According to PBEsol, CdHgSTe (11-20) (P3m1, #156) (t_film = 6.6 Å) has a VBM depth below vacuum of 5.58 eV. At the PBEsol level, rock-salt TiN (0 0 1) (t_film = 12.6 Å) shows a density of states N(E) averaged over approximately EF ± 0.2 eV of 0.350 states/eV per atom. At the PBE level, Ti2WSi6 (0 0 1) (C2/m, #12) (t_film = 9.1 Å) shows a density of states N(E) averaged over approximately EF ± 0.2 eV of 0.547 states/eV per atom. At the GLLB-SC level, Mg5HgSSe5 (Cm) shows an electron effective mass of 0.23 m₀. At the PBE level, the (10-11) surface of AgIn2 (P-3m1) (8.1 Å film) shows a nearest-neighbor distance averaged over all atoms of 2.859 Å, a height difference between the highest and lowest nuclei in the film of 7.609 Å and a min. internuclear distance of 2.783 Å. According to PBE, the (10-10) surface of AlInO3 (P63/mmc) (8.5 Å film) has an electron affinity χ of 4.44 eV. At the MACE-MPA-0 (machine-learned potential) level, the (100) surface of Co2Al5 (C2/m) (4.2 Å film) shows a surface energy σ of 1.57 J m⁻². At the PBE level, a Pb_Bi center in Cu12AlZnBi2 (P-6m2, #187) (16.7% Pb doping) shows a density of states N(E) averaged over approximately EF ± 0.4 eV of 0.289 states/eV per atom. According to MACE-MPA-0+D3(BJ) (machine-learned potential), BaSr2Si6N2O12 (P-3) has a Voigt–Reuss–Hill shear modulus of 37.05 GPa, an isotropic Young's modulus in the Voigt–Reuss–Hill (VRH) scheme of 94.69 GPa, an elastic constant C11 of 158.8 GPa, an elastic constant C12 of 55.36 GPa, an elastic constant C13 of 29.93 GPa and an elastic constant C33 of 109.5 GPa. According to r2SCAN, Nb4CP3 (P3m1) has a lattice constant a of 3.323 Å and a c of 24.94 Å. At the HSE06 level, KNaAlGaTe4 (I222, #23) (remark: doubtful: it includes the strain energy of another functional's geometry) shows a formation energy referenced to the I422 phases of KNaAl2Te4 and KNaGa2Te4 of 0.711 meV atom⁻¹. At the PBE level, a Te_Se (q = 0) center in a sheet of InGaSeTe (36 atoms/cell) (remark: doubtful) shows a VBM depth below vacuum of 5.78 eV. According to PET-OMat-S (machine-learned potential), chalcopyrite ZnSiP2 (I-42d, #122) has an average volume per atom of 19.3 A^3/atom. According to r2SCAN, a V_W (q = 0) center in TiWN2 (Pmm2, #25) (32 atoms per supercell, pure elements as reference) has an energy of formation of 2.14 eV. At the PBEsol level, CsICl2 (10-10) (R-3m, #166) (t_film = 3.6 Å) shows an electron affinity χ of 3.73 eV. According to HSE06, HfZrS4 (0 1 0) (P21/m, #11) (t_film = 3.8 Å) has a calculated lowest direct bandgap of 2.908 eV. According to PBEsol+D4, a neutral P vacancy (5-fold site) in CuP2 (P21/c) (24-atom cell, P-rich) has an energy of formation of 2.51 eV. At the PBE level, a Hf_Ti center (15-fold site) in Ti3Co2NiSi3 (Amm2, #38) (sublattice concentration 1/12) shows a substitution energy of 0.12 eV. According to rev-vdW-DF2, GeIn2Te4 (R-3m, #166) has an average volume per atom of 30.1 A^3/atom. According to PET-OMat-S+D3(BJ) (machine-learned potential), Bi3SbS4Br4 (Pm, #6) has a compression modulus of 24 GPa. At the PBE level, Li2AgIn2 (R3m, #160) shows a density of states N(E) averaged over approximately EF ± 0.4 eV of 0.237 states/eV per atom. According to PBEsol, a Vac_C (q = 0) center (next to 6 V) in TiVRuC (P-3m1, #164) (32 atoms/cell) has an average outward displacement of the defect's nearest neighbors of 0.057 Å and a largest atomic shift in the host crystal of 0.070 Å. According to MACE-MPA-0 (machine-learned potential), Na4SeO5 (P-1, #2) has an average volume per atom of 13.2 A^3/atom. According to PBE, AlIn5P6 (P31m, #157) has a directionally averaged hole effective mass (harmonic mean) of 0.194 m₀ and a formation energy referenced to the P63mc phases of InP and AlP of 3.777 meV atom⁻¹.